When Ca3Pd (space group Pnma) is calculated with r²SCAN, the volume is 31 Å³/atom.

When tetragonal MgS (space group P42/mnm) is calculated with PBE, the magnetic moment is 0.0 μB/atom.

We ran HSEsol on KBeAuS2 (space group Cmme) and found that its volume is 22 Å³/atom.

We ran r²SCAN on cubic CoThNaH6 (space group F-43m) and found that its magnetic moment is 0.0 μB/atom.